Fe7RhH in Pmm2 by r²SCAN -> magnetic moment 2.22 μB per atom